First-principles data

r2SCAN with hybrid band edges gives amorphous Ga0.7Ta0.3O1.8 on GaN (remark: a learned potential made the glass; this method failed a lab check: barrier for electrons) a CBO (Ga₀.₇Ta₀.₃O₁.₈ relative to GaN) of 1.28 eV.
r2SCAN+rVV10 with HSE06 band edges gives a cubic ZrN(100) contact on rhombohedral MgPSe₃(0001) (remark: this method failed a lab check: a barrier's change between two metals on one substrate) an electron Schottky barrier of 0.783 eV and a hole Schottky barrier of 2.22 eV.